compound; case; functional; remark; magnitude of the strongest ⁷¹Ga NMR quadrupolar coupling C_Q among 18 such Ga sites [MHz]; std. dev. (1σ) of abs(C_Q) for ⁷¹Ga over 18 sites where the atom is Ga [MHz]; mean abs. C_Q(⁷¹Ga), 14 GaO_4 sites [MHz]; mean abs. C_Q(⁷¹Ga), 4 GaO_5 sites [MHz]
a-Ga-Zn-O (cation ratio Ga:Zn = 1:1); metal atom (of those within 4 Å) whose 1s level changes most at interstitial H (charge +1); r2SCAN; "such values missed their lab check; a learned potential made the glass; some sites include a lasting rearrangement of the glass"; 28.0; 6.9; 15.0; 19.7